Computed values

r2SCAN+D3(BJ) run on TaRhZn₂ [P4mm, No. 99], neutral Zn on the Rh site, 32-site supercell, all Δμ = 0 relative to the elemental phases finished: formation enthalpy = 1.4 eV